DFT results

Compound  System  Theory  Remark  Gibbs free energy of the product complex relative to the separated reactants at 25 °C [kJ mol⁻¹]
the aqueous cleavage of the Si-N bond of Si(NH2)(OH)2-NHSiH3 (a cluster model of silicon nitride) by H2F3⁻  3 further explicit waters, etchant at 1 mol/L, associative path  r2SCAN-D4/SMD//B3LYP-D4  this method missed its lab check  -85.5
aqueous cleavage of the Si-Si bond of SiH(OSiH3)2-SiH3 (a cluster model of silicon's native oxide) by F⁻ with NH4⁺  associative reaction path, 1 M etchant as a preformed complex, 3 added explicit waters  ωB97M-V/SMD//B3LYP-D4  this method missed its lab check  -95.3
Si(GeH3)(OH)F-GeH3 + HO2⁻ reaction in aqueous solution (Si–Ge bond oxidation, SiGe cluster model)  with 3 extra water molecules treated explicitly, 1 mol L⁻¹ etchant, oxidation via a multistep mechanism  LC-ωPBE-D3(BJ)/SMD//B3LYP-D4  this method missed its lab check  -478.8
aqueous In(OH)2(H2O)-AsH2 + HF reaction (In–As cleavage, InAs cluster model)  1 further explicit water, [etchant] = 1 M, path with the metal binding the incoming group first  r2SCAN-D4/SMD//B3LYP-D4  this method missed its lab check; includes the metal's uptake of water; the metal may hold too few waters  22.2
acid hydrolysis of the V–O bond in the V2O5 cluster model VO(OH)2-OVO(OH)2 by aqueous H3O⁺  with 3 extra water molecules treated explicitly, 1 mol L⁻¹ etchant, via hydrolysis  r2SCAN-D4/SMD//B3LYP-D4  this method missed its lab check; includes the metal's uptake of water; the metal may hold too few waters; forms with a further bridge, which can be much lower, were left out  66.5
OH⁻-mediated Ge–Si bond scission in the SiGe model cluster Ge(SiH3)(OH)2-SiH3 in water  microsolvated with 1 extra H2O, 1 mol·L⁻¹ etchant, associative (via adduct)  ωB97M-V/C-PCM//B3LYP-D4  this method missed its lab check; with so few waters the separated reactants lie too high, so the etchant seems too reactive  -37.6
Si-C scission in Si(OH)2F-CH2SiH3 by 2HF in water (SiC or SiCO cluster model)  associative reaction path, 1 M etchant as a preformed complex, 3 added explicit waters  PBE0-D3(BJ)/SMD//B3LYP-D4  this method missed its lab check  -67.4
the aqueous cleavage of the Si-H bond of SiH2(OH)-H by OH⁻  3 further explicit waters, etchant at 1 mol/L, associative path  PBE0-D3(BJ)/SMD//B3LYP-D4  this method missed its lab check  -83.6
the aqueous cleavage of the Ge-Si bond of GeH(OH)2-SiH3 (a cluster model of SiGe) by OH⁻ with N(CH3)4⁺  3 further explicit waters, etchant at 1 mol/L, its parts already together, associative path  PBE0-D3(BJ)/SMD//B3LYP-D4  this method missed its lab check  -13.0
cleavage of the Si–Si bond in the Si cluster model SiF3-SiH2SiH3 by aqueous F⁻  associative pathway, 3 additional explicit waters, etchant concentration 1 mol/L  PBE0-D3(BJ)/SMD//B3LYP-D4  this method missed its lab check  -106.8
the aqueous cleavage of the Si-N bond of Si(NH2)3-N(SiH3)2 (a cluster model of silicon nitride) by NH2O⁻  3 further explicit waters, etchant at 1 mol/L, associative path  PBE0-D3(BJ)/SMD//B3LYP-D4  this method missed its lab check  -7.7
aqueous cleavage of the Al-O bond of Al(OH)2(H2O)-OSi(OH)3 (a cluster model of a silicate of Al) by acetic acid  plus 3 explicit H2O, etchant conc. 1 M, route beginning with attachment of the incoming group to the metal  LC-ωPBE-D3(BJ)/SMD//B3LYP-D4  this method missed its lab check; includes the metal's uptake of water; the metal may hold too few waters; forms with a further bridge, which can be much lower, were left out  -5.0
In-O bond breaking by aqueous HF/H3O⁺ etchant in the In(OH)2(H2O)-OSi(OH)3 cluster model of In silicate  with 3 extra waters treated explicitly, 1 mol L⁻¹ preassembled etchant, metal first coordinates the incoming group  ωB97M-V/SMD//B3LYP-D4  this method missed its lab check; includes the metal's uptake of water; the metal may hold too few waters; forms with a further bridge, which can be much lower, were left out  -100.2
the aqueous cleavage of the In-O bond of In(OH)2(H2O)-OSi(OH)3 (a cluster model of a silicate of In) by HF  3 further explicit waters, etchant at 1 mol/L, a path on which the metal first binds the new group  r2SCAN-D4/SMD//B3LYP-D4  this method missed its lab check; includes the metal's uptake of water; the metal may hold too few waters; forms with a further bridge, which can be much lower, were left out  -57.8
the aqueous cleavage of the Si-O bond of SiH3-OH by F⁻  3 further explicit waters, etchant at 1 mol/L, associative path  LC-ωPBE-D3(BJ)/SMD//B3LYP-D4  this method missed its lab check  87.5
the aqueous cleavage of the Si-O bond of Si(OH)2F-OSi(OH)3 (a cluster model of SiO2) by H3PO4  6 further explicit waters, etchant at 1 mol/L, associative path  r2SCAN-D4/SMD//B3LYP-D4  this method missed its lab check  3.4
reaction Si(SiH3)(OH)2-SiH3 + HF2⁻ (Si-Si cleavage, aqueous, Si cluster model)  associative pathway, 6 additional explicit waters, etchant concentration 1 mol/L  PBE0-D3(BJ)/SMD//B3LYP-D4  this method missed its lab check  -87.9
aqueous reaction of HF2⁻ and NH4⁺ with SiH(OH)2-NHSiH3 (a model cluster for Si3N4) that breaks the Si–N bond  associative reaction path, 1 M etchant as a preformed complex, 3 added explicit waters  LC-ωPBE-D3(BJ)/SMD//B3LYP-D4  this method missed its lab check  -17.4
aqueous SiF3-OSiF3 + H3PO4 reaction (Si–O cleavage, SiO2 cluster model)  associative pathway, 3 additional explicit waters, etchant concentration 1 mol/L  ωB97M-V/SMD//B3LYP-D4  this method missed its lab check  18.5
scission of the Si-N bond of Si(NH2)2(OH)-NHSiH3 (a Si3N4 model cluster) by HF2⁻ in aqueous solution  associative pathway, 4 additional explicit waters, etchant concentration 1 mol/L  ωB97M-V/SMD//B3LYP-D4  this method missed its lab check  -22.8
H2PO4⁻-mediated Mo–O bond scission in the MoO3 model cluster MoO2(OH)-OMoO2OH in water  plus 3 explicit H2O, etchant conc. 1 M, route beginning with attachment of the incoming group to the metal  PBE0-D3(BJ)/SMD//B3LYP-D4  this method missed its lab check; includes the metal's uptake of water; the metal may hold too few waters; forms with a further bridge, which can be much lower, were left out  -28.1
SiCN etching by aqueous HF2⁻ plus NH4⁺ (cluster Si(CH3)(NH2)2-NHSiH3, Si-N bond broken)  associative reaction path, 1 M etchant as a preformed complex, 3 added explicit waters  ωB97M-V/C-PCM//B3LYP-D4  this method missed its lab check  -39.8
aqueous Si(OH)3-OSi(OSiH3)3 + H3PO4 reaction (Si–O cleavage, SiO2 cluster model)  associative pathway, 3 additional explicit waters, etchant concentration 1 mol/L  LC-ωPBE-D3(BJ)/SMD//B3LYP-D4  this method missed its lab check  32.9
aqueous Sc(OH)F(H2O)-OSc(OH)2(H2O) + H3PO4 reaction (Sc–O cleavage, Sc2O3 cluster model)  plus 3 explicit H2O, etchant conc. 1 M, route beginning with attachment of the incoming group to the metal  ωB97M-V/SMD//B3LYP-D4  this method missed its lab check; includes the metal's uptake of water; the metal may hold too few waters; forms with a further bridge, which can be much lower, were left out  -119.6